Simulation summary

Formula & Symmetry & System & experimental value & Theory & Remark & Result \\
\hline
C2As2F12N2Te4 & P21/c & - & - & rVV10 & - & frequency of the lowest Γ-point optical mode (negative values denote imaginary frequencies) 19.90 1/cm \\
Ni2MoTaTi2 & P4mm & - & - & PET-OMat-S (machine-learned potential) & - & enthalpy of formation -0.24 eV atom⁻¹ \\
Ba4CuAgIn2O8 & I4/mmm & - & - & BLYP & - & DOS within ~0.4 eV of EF 0.340 states/eV per atom \\
WCaO4 & I41/a & +3% biaxial strain in the (100) plane & unstrained WCaO4 (scheelite, I41/a): refractive index 1.9 (at 589 nm) & HSE06+BSE & - & Eb^exc of the direct-exciton ground state 1.445 eV; energy of the first bright exciton 4.448 eV; RI at 589 nm (incl. excitons) 2.038 \\
Mo2WNb & Fm-3m & - & - & mBEEF & - & V/N 15.8 A^3/atom \\
AuHfGeSi & P4/nmm & - & - & HSE06 hybrid DFT & doubtful: it includes the strain energy of another functional's geometry & enthalpy of formation -0.34 eV atom⁻¹ \\
HgEu & Pm-3m & - & - & HSE06 hybrid DFT & - & incompressibility 31 GPa \\
AgRbCs2F6 & Fm-3m & - & - & r2SCAN meta-GGA & - & crystallographic density Dx 4.600 g/cm3; nearest-neighbor distance averaged over all atoms 2.386 Å; lattice parameter a 9.389 Å; average distance from the Ag site to its 6 nearest neighbors 2.084 Å \\
CdRb2GeSe4 & I-4 & - & - & HSE06 hybrid DFT & - & calculated band-gap energy 2.52 eV \\
GaInB2N4 & P3m1 & - & - & r2SCAN meta-GGA & - & calculated band-gap energy 0.99 eV \\
Au6Ni & R-3m & - & - & EAM (force field) & - & frequency of the lowest Γ-point optical mode (negative values denote imaginary frequencies) 44.27 1/cm \\
HgAg2GeSe2Te2 & Fmm2 & - & - & r2SCAN meta-GGA & - & V/N 29.4 A^3/atom \\
Ag3Cl5 & C2/m & +1% uniaxial strain along [010] & - & r2SCAN meta-GGA & - & d_max from Ag to its first coordination shell 2.578 Å; average transverse strain -0.106 % \\
CrV2N & P63/mmc & - & - & PET-OMat-S (machine-learned potential) & without LO-TO splitting & ω_max(Γ) 651 1/cm \\
Sn7Ge7Si2 & P3m1 & -1% biaxial strain in the (10-10) plane & - & SOGGA & - & V/N 26.7 A^3/atom \\
C4H5NO3 & P212121 & at 2 GPa & - & rVV10 & doubtful & hole effective mass (harmonic mean over directions) 6.994 m_e \\
AlGa5As4Sb2 & P3m1 & - & - & HSE06 hybrid DFT & - & calculated band-gap energy 0.37 eV \\
Nb2TaC & Cmmm & - & - & DFT (PBEsol) & - & frequency of the lowest Γ-point optical mode (negative values denote imaginary frequencies) 118.0 1/cm \\
MnMgCl4 & P2/m & - & - & r²SCAN+rVV10 & - & V/N 22.2 A^3/atom \\
CaIn5O8 & F-43m & - & - & r2SCAN meta-GGA & - & enthalpy of formation -1.98 eV atom⁻¹ \\
PdSe & P63/mmc & - & - & r2SCAN meta-GGA & - & incompressibility 122 GPa \\
PbSrGe2O6 & Fm-3m & +1.5% uniaxial strain along [111] & - & HSE06 hybrid DFT & - & calculated Eg^dir 1.736 eV; E(ε) − E(0) 2.669 meV per atom; σ_uniaxial (tensile > 0) 5.428 GPa \\
LuScNb2Si2 & Ima2 & - & - & HSEsol & - & DOS within ~0.4 eV of EF 0.600 states/eV per atom \\
SnInCu & P4mm & at 2 GPa & - & DFT (PBEsol) & - & V/N 19.7 A^3/atom \\
PdSi2 & I4/mmm & - & - & DFT (PBEsol) & without LO-TO splitting & ω_max(Γ) 354 1/cm \\
Pt2ZrS6 & C2/m & -1.5% uniaxial strain along [010] & - & rev-vdW-DF2 & - & E(ε) − E(0) 2.220 meV per atom; σ_uniaxial (tensile > 0) -2.335 GPa \\
MgPt4PdSb & P4/mmm & +0.75% biaxial strain in the (001) plane & - & rev-vdW-DF2 & - & DOS within ~0.2 eV of EF 0.388 states/eV per atom \\
AgSb2F12 & P-1 & -0.8% biaxial strain in the (001) plane & - & HSE06+D3(BJ) & doubtful: the average over energy may be far from the value at the Fermi level itself, and can even change the other way & DOS within ~0.4 eV of EF 0.172 states/eV per atom \\
PuTl3 & Pm-3m & +4.5% biaxial strain in the (111) plane & - & r²SCAN+SOC & - & total magnetic moment per atom 0.00 μ_B/atom \\
UGe2 & Cmmm & +3% biaxial strain in the (100) plane & - & PET-OMat-S (machine-learned potential) & - & E(ε) − E(0) 14.56 meV per atom; average in-plane stress (σxx + σyy)/2 (tensile > 0) 3.747 GPa \\
Zn4HgS2Te3 & R3m & -0.5% biaxial strain in the (0001) plane & - & Stillinger-Weber (force field) & - & E(ε) − E(0) 0.621 meV per atom; average in-plane stress (σxx + σyy)/2 (tensile > 0) -0.787 GPa \\
RhPt2Cu4Ni & I4/mmm & - & - & HSE06 hybrid DFT & - & calculated band-gap energy 0.00 eV \\